PBEsol gives chalcopyrite CuGaTe2 [I-42d] a volume per atom of 26.8 Å³ per atom. MACE-MPA-0 (machine-learned potential) gives GePb3C3Sn [Pm] a volume per atom of 21.2 Å³ per atom. PBEsol gives PbSi4Ge5 [Imm2] a volume per atom of 23.0 Å³ per atom. AM05 predicts that Cu6SnSi [Pmm2] has a volume per atom of 12.7 Å³ per atom. Stillinger-Weber (force field) predicts that Cd2Zn2SSe3 [Pm] has a volume per atom of 24.4 Å³ per atom. PET-MAD-S 1.6 (machine-learned potential) gives InGaN2 [R3m] (-2.4% equibiaxial strain in (0001)) a volume per atom of 13.0 Å³ per atom. PBEsol gives Ca2PH [P-6m2] (at 6 GPa) a volume per atom of 23.0 Å³ per atom. PBE predicts that CoNiGeSi [P21] (+1.2% uniaxial deformation along [100]) has a volume per atom of 12.0 Å³ per atom. MACE-MPA-0 (machine-learned potential) predicts that Ga3AlO6 [R3] (+3% biaxial strain in the (0001) plane) has a volume per atom of 10.0 Å³ per atom. PET-OMAD-S (machine-learned potential) predicts that In2B4NSb5 [P3m1] has a volume per atom of 19.8 Å³ per atom. PBEsol gives MgCdZnTe3 [P3m1] a volume per atom of 31.8 Å³ per atom. PET-OMat-S (machine-learned potential) gives SrMnSO2 [P4/mmm] a volume per atom of 15.5 Å³ per atom. r2SCAN gives HfOsSi [P-62m] (+2.4% uniaxial strain along [11-20]) a volume per atom of 15.7 Å³ per atom. SevenNet-0 (machine-learned potential) predicts that Fe5Co3 [Cmmm] (-1.5% equibiaxial strain in (001)) has a volume per atom of 10.9 Å³ per atom. PBEsol predicts that TaWSi4 [Cmmm] (-1.5% uniaxial strain along [001]) has a volume per atom of 13.7 Å³ per atom. PBE predicts that PdPt5Ge3 [Amm2] (under an applied pressure of 8 GPa) has a volume per atom of 15.2 Å³ per atom.